1. cubic yttrium(III) oxide (Ia-3, No. 206), Al-on-Y substitution, Y site type: 6 × O at mean 2.28 Å, spin polarization 0 μB at q = 0 and 1 μB at q = -1: HISS (remark: such values missed their lab check) Franck–Condon relaxation energy in charge state 0 after a vertical transition from charge state -1 1.37 eV, Huang–Rhys factor in charge state 0, starting from the geometry of charge state -1 35, effective phonon energy ħΩ in charge state 0, along the 0/-1 configuration coordinate 35 meV, effective phonon energy ħΩ in charge state -1, along the 0/-1 configuration coordinate 34 meV
2. zinc blende gallium monoarsenide (F-43m, No. 216), O-on-As substitution, spin-polarized, total moment 0 μB at charge state +1 and 1 μB at charge state 0: HISS (remark: one charge is never the lowest (negative U); such values missed their lab check) Franck–Condon relaxation energy in charge state +1 after a vertical transition from charge state 0 0.52 eV, Huang–Rhys factor in charge state +1, starting from the geometry of charge state 0 34, effective phonon energy ħΩ in charge state +1, along the +1/0 configuration coordinate 15 meV, Franck–Condon relaxation energy in charge state 0 after a vertical transition from charge state +1 0.35 eV, Huang–Rhys factor in charge state 0, starting from the geometry of charge state +1 23, effective phonon energy ħΩ in charge state 0, along the +1/0 configuration coordinate 15 meV
3. wurtzite aluminium nitride, Tc-on-Al substitution, net magnetization 0 μB (q = 0), 1 μB (q = -1), metastable geometry for q = -1: DD-r2SCAN (remark: a lower electronic state was found; such values missed their lab check) Franck–Condon relaxation energy in charge state 0 after a vertical transition from charge state -1 0.85 eV, Huang–Rhys factor in charge state 0, starting from the geometry of charge state -1 10, effective phonon energy ħΩ in charge state 0, along the 0/-1 configuration coordinate 75 meV, Franck–Condon relaxation energy in charge state -1 after a vertical transition from charge state 0 0.82 eV, Huang–Rhys factor in charge state -1, starting from the geometry of charge state 0 11, effective phonon energy ħΩ in charge state -1, along the 0/-1 configuration coordinate 69 meV
4. ordered Hf0.5Zr0.5O2 (Pc, No. 7), N interstitial, net magnetization 1 μB (q = +4), 0 μB (q = +3), metastable geometry for q = +3: r2SCAN (remark: one charge is never the lowest (negative U); one charge would lose its carrier to a band; from an extrapolated curve; such values missed their lab check) Franck–Condon relaxation energy in charge state +4 after a vertical transition from charge state +3 1.31 eV, Huang–Rhys factor in charge state +4, starting from the geometry of charge state +3 35
5. hexagonal La2O3 (P-3m1), Co on La's site, net spin 2 μB at charge -2 and 1 μB at charge -3: DD-r2SCAN (remark: it has rearranged away from the named sites; a lower electronic state was found; such values missed their lab check) Franck–Condon relaxation energy in charge state -2 after a vertical transition from charge state -3 1.14 eV, Huang–Rhys factor in charge state -2, starting from the geometry of charge state -3 38, effective phonon energy ħΩ in charge state -2, along the -2/-3 configuration coordinate 25 meV, Franck–Condon relaxation energy in charge state -3 after a vertical transition from charge state -2 1.07 eV, Huang–Rhys factor in charge state -3, starting from the geometry of charge state -2 33, effective phonon energy ħΩ in charge state -3, along the -2/-3 configuration coordinate 27 meV
6. diamond cubic elemental silicon, Zn on a lattice site neighboring a C interstitial, net magnetization 0 μB (q = 0), 1 μB (q = -1), metastable geometry for q = -1: HSE06 (remark: it has rearranged away from the named sites; the same atoms are lower as another defect; one charge would lose its carrier to a band; from an extrapolated curve; such values missed their lab check) Franck–Condon relaxation energy in charge state -1 after a vertical transition from charge state 0 0.09 eV, Huang–Rhys factor in charge state -1, starting from the geometry of charge state 0 8.5
7. 3C-carborundum (F-43m, No. 216), Co-on-Si substitution, net magnetization 3 μB (q = 0), 4 μB (q = -1), metastable geometry for q = 0: HISS (remark: the spin is unsure; such values missed their lab check) Franck–Condon relaxation energy in charge state 0 after a vertical transition from charge state -1 0.30 eV, Huang–Rhys factor in charge state 0, starting from the geometry of charge state -1 4.5, effective phonon energy ħΩ in charge state 0, along the 0/-1 configuration coordinate 57 meV, Franck–Condon relaxation energy in charge state -1 after a vertical transition from charge state 0 0.32 eV, Huang–Rhys factor in charge state -1, starting from the geometry of charge state 0 4.6, effective phonon energy ħΩ in charge state -1, along the 0/-1 configuration coordinate 60 meV
8. monoclinic HfO2 (P21/c), interstitial W, net spin 0 μB at charge 0 and 1 μB at charge -1: r2SCAN (remark: the spin is unsure; a lower electronic state was found; from an extrapolated curve; such values missed their lab check) Franck–Condon relaxation energy in charge state -1 after a vertical transition from charge state 0 1.46 eV, Huang–Rhys factor in charge state -1, starting from the geometry of charge state 0 61
9. alpha-quartz silicon(IV) oxide, O vacancy neighboring an O vacancy, net magnetization 1 μB (q = +1), 0 μB (q = 0), metastable geometry for q = +1: HSE06 (remark: one charge is never the lowest (negative U); such values missed their lab check) Franck–Condon relaxation energy in charge state +1 after a vertical transition from charge state 0 1.49 eV, Huang–Rhys factor in charge state +1, starting from the geometry of charge state 0 32, effective phonon energy ħΩ in charge state +1, along the +1/0 configuration coordinate 40 meV, Franck–Condon relaxation energy in charge state 0 after a vertical transition from charge state +1 2.24 eV, Huang–Rhys factor in charge state 0, starting from the geometry of charge state +1 36, effective phonon energy ħΩ in charge state 0, along the +1/0 configuration coordinate 58 meV
10. corundum (aluminium oxide), Au-on-Al substitution, spin-polarized, total moment 2 μB at charge state 0 and 1 μB at charge state -1: HISS (remark: such values missed their lab check) Franck–Condon relaxation energy in charge state 0 after a vertical transition from charge state -1 1.48 eV, Huang–Rhys factor in charge state 0, starting from the geometry of charge state -1 34, effective phonon energy ħΩ in charge state 0, along the 0/-1 configuration coordinate 35 meV, Franck–Condon relaxation energy in charge state -1 after a vertical transition from charge state 0 1.56 eV, Huang–Rhys factor in charge state -1, starting from the geometry of charge state 0 39, effective phonon energy ħΩ in charge state -1, along the 0/-1 configuration coordinate 33 meV
11. 2H-tungsten(IV) sulfide (P63/mmc, No. 194), H interstitial, net magnetization 0 μB (q = +1), 1 μB (q = 0), metastable geometry for q = +1: HISS (remark: such values missed their lab check) Franck–Condon relaxation energy in charge state +1 after a vertical transition from charge state 0 0.79 eV
12. bixbyite In2O3 (Ia-3), Ag on In's site, on the In site with 6 O neighbours at a mean 2.18 Å, net spin 1 μB at charge +1 and 0 μB at charge 0, in a metastable form at charge 0: DD-r2SCAN (remark: a lower electronic state was found; such values missed their lab check) Franck–Condon relaxation energy in charge state +1 after a vertical transition from charge state 0 0.85 eV, Huang–Rhys factor in charge state +1, starting from the geometry of charge state 0 21, effective phonon energy ħΩ in charge state +1, along the +1/0 configuration coordinate 34 meV, Franck–Condon relaxation energy in charge state 0 after a vertical transition from charge state +1 0.96 eV, Huang–Rhys factor in charge state 0, starting from the geometry of charge state +1 27, effective phonon energy ħΩ in charge state 0, along the +1/0 configuration coordinate 31 meV
13. C (Fd-3m), B on C's site next to a vacancy of C, net spin 0 μB at charge +1 and 1 μB at charge 0: DD-r2SCAN (remark: such values missed their lab check) Franck–Condon relaxation energy in charge state +1 after a vertical transition from charge state 0 0.11 eV, Huang–Rhys factor in charge state +1, starting from the geometry of charge state 0 1.2, effective phonon energy ħΩ in charge state +1, along the +1/0 configuration coordinate 91 meV, Franck–Condon relaxation energy in charge state 0 after a vertical transition from charge state +1 0.11 eV, Huang–Rhys factor in charge state 0, starting from the geometry of charge state +1 1.2, effective phonon energy ħΩ in charge state 0, along the +1/0 configuration coordinate 93 meV
14. anatase titanium(IV) oxide, Ti vacancy, net magnetization 1 μB (q = -1), 0 μB (q = -2), metastable geometry for q = -2: DD-r2SCAN (remark: one charge is never the lowest (negative U); such values missed their lab check) Franck–Condon relaxation energy in charge state -1 after a vertical transition from charge state -2 1.54 eV, Huang–Rhys factor in charge state -1, starting from the geometry of charge state -2 28, effective phonon energy ħΩ in charge state -1, along the -1/-2 configuration coordinate 50 meV, Franck–Condon relaxation energy in charge state -2 after a vertical transition from charge state -1 1.51 eV, Huang–Rhys factor in charge state -2, starting from the geometry of charge state -1 25, effective phonon energy ħΩ in charge state -2, along the -1/-2 configuration coordinate 55 meV
15. cuprite dicopper oxide, Cl-on-O substitution, spin-polarized, total moment 0 μB at charge state +1 and 1 μB at charge state 0: HSE06 (remark: it has rearranged away from the named sites; one charge is never the lowest (negative U); from an extrapolated curve; such values missed their lab check) Franck–Condon relaxation energy in charge state 0 after a vertical transition from charge state +1 0.95 eV
16. β-trisilicon tetranitride, Mg-on-Si substitution neighboring a Ti-on-Si substitution, spin-polarized, total moment 1 μB at charge state -1 and 0 μB at charge state -2: HSE06 (remark: from an extrapolated curve; such values missed their lab check) Franck–Condon relaxation energy in charge state -1 after a vertical transition from charge state -2 0.77 eV, Huang–Rhys factor in charge state -1, starting from the geometry of charge state -2 10